First-principles data

## Ba$_{2}$Pt$_{2}$SnSbGe$_{4}$ [Amm2]
GGA-PBEsol results
V/N: 23.0 Å³ per atom